Calculated properties

crystal, space group, case, theory, remark, result
trigonal Zn3AlAs3, #156, -, r2SCAN+rVV10, -, D_calc 5.13 g/cm^3; energy relative to competing phases 33 meV atom⁻¹; cohesive energy (E_coh) 2.85 eV per atom
full-Heusler Fe2VSi, -, -, DFT-r2SCAN, -, maximum local magnetic moment 1.45 Bohr magnetons; magnetization 0.00 T; absolute value of the spin polarization at EF 0.00 %
orthorhombic LuMoO3, #71, -, DFT-r2SCAN, -, total magnetic moment per atom 0.00 Bohr magnetons per atom
monoclinic Cd2Mn3O8, #12, -, DFT-r2SCAN, -, maximum local magnetic moment 2.54 Bohr magnetons; magnetization 0.00 T; E(lowest non-FM order) − E(FM) -2 meV per magnetic atom
Fr3NaPt2BiSb3, Pm, (100) surface, r2SCAN+rVV10, may be polar, surface energy γ 0.28 J/m^2
rhombohedral Cu2MnV3S8, #166, -, r2SCAN+rVV10, -, D_calc 4.15 g/cm^3; energy relative to competing phases -10 meV atom⁻¹; cohesive energy (E_coh) 4.63 eV per atom; N(EF) 0.40 per eV per atom
orthorhombic SiSe, #22, -, r2SCAN+rVV10, -, total magnetic moment per atom 0.00 Bohr magnetons per atom
monoclinic GaTi2SbO8, #14, -, r2SCANh, -, cell volume per atom 10.6 Å³ per atom
double perovskite La2FeCrO6, #14, -, r2SCAN+U, -, total magnetic moment per atom 0.00 Bohr magnetons per atom
tetragonal Cs4CuGaTe4, #82, -, r2SCAN+rVV10, -, cell volume per atom 51.5 Å³ per atom
Sc3Ti5N8, R-3m, -, linear response in r2SCAN, -, e-ph coupling parameter λ from the r²SCAN meta-GGA 0.54
rhombohedral Mn2Co3, #166, (01-12) face, DFT-r2SCAN, -, surface energy γ 2.07 J/m^2
monoclinic SrScO, #10, -, DFT-r2SCAN, -, D_calc 3.09 g/cm^3; energy relative to competing phases 67 meV atom⁻¹; cohesive energy (E_coh) 4.96 eV per atom; N(EF) 0.54 per eV per atom
rhombohedral LaMoN3, #161, (02-21) face, DFT-r2SCAN, -, surface energy γ 1.35 J/m^2
monoclinic Co2ClF3, #12, -, r2SCAN+U+rVV10, -, cell volume per atom 14.2 Å³ per atom
orthorhombic CuIn2GeO6, #73, -, DFT-r2SCAN, -, total magnetic moment per atom 0.00 Bohr magnetons per atom
cubic Co20Al3B6, #225, -, DFT-r2SCAN, -, compression modulus 223 GPa
orthorhombic NiSi2S5, #62, ISPIN = 1, r2SCAN+rVV10, -, computed direct gap Eg^dir 0.97 eV
Mo2MnB2, P4/mbm, "double counting: fixed, bands: r2scan, kelvin: 600", "r2SCAN+DMFT at 600 K with a fixed double counting, paramagnetic", -, charge gap of the paramagnetic DMFT solution 0.0 eV; long-time local moment from DMFT 1.79 Bohr magnetons; instantaneous local moment (DFT+DMFT) 2.48 Bohr magnetons
orthorhombic CuGeO3, #62, -, r2SCAN+U, -, total magnetic moment per atom 0.00 Bohr magnetons per atom
orthorhombic MnSbO(BO3), #62, -, r2SCAN+U with spin-orbit coupling, -, θ_cant 0.19 degrees; weak ferromagnetic moment per magnetic atom 0.016 Bohr magnetons
VMoP2, P-6m2, -, DFT-r2SCAN, -, compression modulus 204 GPa
monoclinic LuNiO2, #12, -, r2SCAN+U, -, ΔHf -2.46 eV per atom
hexagonal BaGa12O19, #186, -, DFT-r2SCAN, -, ΔHf -2.17 eV per atom